1. the gas-phase dissociative electron attachment e⁻ + Ag(OH) → Ag⁻ + OH: B2GP-PLYP-D3(BJ)//ωB97X-D3(BJ) (remark: not checked against measurements) thermodynamic threshold energy at 0 K 1.16 eV
2. SiO2 (space group P3121), α-quartz structure, in biaxial tension in (10-10), equal strains in the plane, free along its normal: GGA-PBEsol average in-plane true stress at 14% biaxial strain 21.9 GPa, average in-plane true stress at 16% biaxial strain 25.2 GPa, average in-plane true stress at 18% biaxial strain 28.2 GPa, average in-plane true stress at 20% biaxial strain 30.8 GPa, average in-plane true stress at 22% biaxial strain 32.5 GPa